First-principles data

compound	symmetry	functional	average volume per atom [Å3/atom]
AgAs2Cs2K3	#160	r2SCAN+rVV10	34.3